| crystal | space group | system | method | remark | result |
|---|---|---|---|---|---|
| near-interface C_O with added F in a-SiO2/a-InGaZnO4 (model 2) | - | z = 4.0 Å into amorphous InGaZnO4, with z = 0 at interface 1 | HISS | one site in one model; includes a wider rearrangement of the stack; not checked against measurements | energy required to remove the F atom to a free neutral atom at fixed defect charge +1 6.34 eV; binding energy of F relative to a free F atom (positive if bound), Fermi level at the CBM of amorphous InGaZnO4 4.80 eV |
| MnP-type PdSi | Pnma, #62 | at the r2SCAN equilibrium geometry, lattice constants ordered b < a < c | r²SCAN + Boltzmann transport with a constant mean free path | this method missed its lab check; the bands' parts of the mean Hall coefficient nearly cancel, so unequal scattering could change even its sign | apparent carrier concentration from the magnitude of the mean Hall coefficient at 295 K 6.43 ×10²² cm⁻³; Hall mobility per nm of mean free path at 295 K 0.705 cm2/V·s |
| amorphous In-Ga-Zn-O (In:Ga:Zn = 1:3:2) | - | O atom (bonded to 1 In, 2 Ga and 1 Zn; 3.24 Å from the defect) at an O vacancy (charge 0; the missing O was bonded to 2 In and 1 Ga; nearest metals In at 1.6 Å, Ga at 1.9 Å, In at 2.0 Å, Ga at 3.2 Å and Ga at 3.2 Å) | DFT (r2SCAN) | such values missed their lab check; a learned potential made the glass | ¹⁷O quadrupole coupling constant (C_Q) -1.58 MHz; electric-field-gradient (EFG) asymmetry η 0.77 |
| surface reaction CH2C(C)CH2(ads) + O(ads) → CH2C(C)CH(ads) + OH(ads) on Ru(0001) | - | - | optB88-vdW//rev-vdW-DF2 | the same calculation in rev-vdW-DF2 missed its lab check | activation energy Ea (reference: reactants adsorbed separately) 1.76 eV |
| gaseous InMe2Ph | - | name: dimethyl(phenyl)indium | ωB97M-V//ωB97X-D3(BJ) | - | contribution of indium 5p atomic orbitals to the molecular orbital holding the excess electron in the relaxed anion 52 %; contribution of indium 5s atomic orbitals to the molecular orbital holding the excess electron in the relaxed anion 19 %; contribution of carbon 2p atomic orbitals to the molecular orbital holding the excess electron in the relaxed anion 13 %; contribution of hydrogen 1s atomic orbitals to the molecular orbital holding the excess electron in the relaxed anion 5 %; fraction of the excess-electron orbital not spanned by the occupied free-atom shells at the anion equilibrium geometry 8 %; RMS orbital radius of the additional electron in the relaxed negative ion 2.4 Å |
| gas-phase dissociative electron attachment e⁻ + Nb(vinyl)Cl4 → NbCl4 + C2H3⁻ | - | - | PBE0-D3(BJ)//ωB97X-D3(BJ) | not checked against measurements | 0 K thermochemical limit for the reaction 1.45 eV |
| dissociative electron ionisation of an isolated IrOBr2 molecule giving neutral IrOBr, Br⁺ and 2 outgoing electrons | - | - | r²SCAN-D4//ωB97X-D3(BJ) | not checked against measurements; includes a large, rough spin-orbit shift | 0 K thermochemical limit for the reaction 14.71 eV |
| surface reaction CH3CH2OH_ads → CH2CH2OH_ads + H_ads on single-crystal Mo(110) | - | - | harmonic transition-state theory on r²SCAN+rVV10//rev-vdW-DF2 | the same calculation in rev-vdW-DF2 missed its lab check on barriers | decadic logarithm of the forward rate coefficient in s⁻¹ at 200 °C 7.0; decadic logarithm of the forward rate coefficient in s⁻¹ at 300 °C 7.9; decadic logarithm of the forward rate coefficient in s⁻¹ at 400 °C 8.5; log10 of the backward rate constant in site⁻¹ s⁻¹ at 300 °C and unit coverages 1.9; log10 of the reactive sticking coefficient at 300 °C -0.2 |
| reactant-side complex (gas-phase ligand exchange, Ni(CH2CHCH2)2 + Zn(C2H5)2 → Ni(CH2CHCH2)(C2H5) + Zn(CH2CHCH2)(C2H5)) | - | singlet spin state | ωB97X-D3(BJ) | - | r(Ni–C) of the scissile bond 1.99 Å; Ni-C Mayer bond order (bond broken by the reaction) 1.76; r(Zn–C) of the scissile bond 1.99 Å; Zn-C Mayer bond order (bond broken by the reaction) 0.96; nickel–carbon distance for the bond that the reaction forms 3.40 Å; Mayer bond order of the Ni–C bond formed in the reaction 0.00 |
| ferroelectric orthorhombic ZrO2 | - | boron atom occupying an oxygen lattice site, site 4a, local environment Zr: 4, O: 3, mean bond length at the site 2.35 Å | r²SCAN with HSE06 band edges | - | no-phonon line energy for hole trapping by the defect in charge state +1 3.68 eV; lattice relaxation energy for hole capture by the +1 charge state 0.82 eV; average phonon energy ⟨ħω⟩ for hole trapping at a defect of charge +1 70 meV; Huang–Rhys factor S (lower bound, hole capture, q = +1) 11.6; classical barrier for nonradiative hole capture in charge state +1 2.52 eV; spectral width of the emission at T = 300 K (h⁺ capture, initial q = +1) 0.60 eV |
| amorphous InGaZnO4 of low density (5.24 g/cm³) | - | Zn atom (bonded to 4 O; 3.96 Å from the defect) at an O vacancy holding one H (charge -1; as H on metal; the missing O was bonded to 1 Ga and 2 Zn; nearest metals Zn at 1.6 Å, Ga at 1.7 Å, Zn at 2.1 Å, Zn at 2.8 Å and Zn at 3.7 Å) | HSE06 on r²SCAN geometries | such values missed their lab check; a learned potential made the glass; it may ionize in a larger cell; metals trap two of the electrons, and in HSE06 such forms are almost never as stable as charge +1 | QCC C_Q for Zn-67 22.0 MHz |
| thermal ALD of RuAl on Al-terminated RuAl(100) from Ru(C6H6)(chd), then Al(CH3)3, then H2 | - | doses: 10 Pa for 2 s then 100 Pa for 10 s then 100 Pa for 10 s, with 5 s purges, chd: 1,3-cyclohexadiene | a mean-field microkinetic model on r²SCAN+rVV10//rev-vdW-DF2 (worse than guessing on published processes) | this model missed its lab check; growth from the precursor alone may be false; the model has no sink for the precursor's carbon, so any that stays limits growth; the cycles deposit an excess of the co-reactant's metal, with solid Al4C3 favoured; the co-reactant alone keeps depositing its own metal | net Al GPC at 400 °C 67 atoms/nm²; net Ru GPC at 400 °C 0.00 atoms/nm² |